DFT results

* tetragonal CsNaPb2Br6 (P4/mmm, #123): DFT (PBEsol) orientationally averaged effective hole mass (harmonic average) 0.144 m_0
* orthorhombic CsPbSnF5 (Fmmm, #69): DFT (PBE) (remark: doubtful) orientationally averaged effective hole mass (harmonic average) 1.690 m_0
* trigonal Mg6SeSTe4 (P3, #143): DFT (LDA) orientationally averaged effective hole mass (harmonic average) 0.472 m_0
* Ga6Al2TeSe7 (P3m1), -0.5% biaxial strain in the (10-10) plane: DFT (LDA) orientationally averaged effective hole mass (harmonic average) 0.263 m_0
* orthorhombic AlB5N5P (Amm2, #38): PBE+D3(BJ) (remark: doubtful) orientationally averaged effective hole mass (harmonic average) 0.424 m_0
* tetragonal SrAl2ZrO6 (I-42m, #121): DFT (r2SCAN) orientationally averaged effective hole mass (harmonic average) 1.009 m_0
* tetragonal PbTiO3 (P4mm), +1% biaxial strain in the (001) plane: DFT (PBE) (remark: doubtful: it relaxed to a cell whose proportions differ from the given one's by over 8%) orientationally averaged effective hole mass (harmonic average) 0.593 m_0, strain energy Es 1.381 meV/atom, average in-plane stress (tensile positive) 1.478 GPa
* defect chalcopyrite mercury selenogallate (I-4, #82): DFT (r2SCAN) orientationally averaged effective hole mass (harmonic average) 0.294 m_0
* Ge4SSeTe2 (Pm): optB88-vdW orientationally averaged effective hole mass (harmonic average) 0.259 m_0, isotropic shear modulus μ (Hill approximation) 19.03 GPa, isotropic Young's modulus in the Voigt–Reuss–Hill (VRH) scheme 48.01 GPa, ν (Hill average) 0.262
* monoclinic HfZrO4 (hafnium zirconate) (Pc, #7), +3% (001) biaxial strain: GLLB-SC (remark: doubtful) orientationally averaged effective hole mass (harmonic average) 3.472 m_0
* trigonal Mo2Se3Te (P3m1, #156): r2SCAN+rVV10 orientationally averaged effective hole mass (harmonic average) 1.161 m_0
* rhombohedral ScInAl2O6 (R3, #146): DFT (PBEsol) (remark: doubtful) orientationally averaged effective hole mass (harmonic average) 4.849 m_0